DFT results

crystal & space group & theory & shear modulus of elasticity [GPa] & Young's modulus E [GPa] \\
\hline
SmNaTe₂ & R3̄m & DFT (r2SCAN) & 20 & 49 \\
Ni₂MgBa & Pmma & DFT (r2SCAN) & 22 & 55 \\
Zr₄GeN₂ & Cmcm & DFT (r2SCAN) & 96 & 245 \\
MnNdSi & P4/nmm & DFT (r2SCAN) & 53 & 129 \\
Pd₂LuGe & Pnma & DFT (r2SCAN) & 51 & 135 \\
IrNi₃Si₂ & Pmc2₁ & DFT (r2SCAN) & 77 & 208 \\
Ti₄C₃ & C2/m & DFT (r2SCAN) & 134 & 329 \\
Al₂GaTe₃ & C2/m & DFT (r2SCAN) & 10 & 24 \\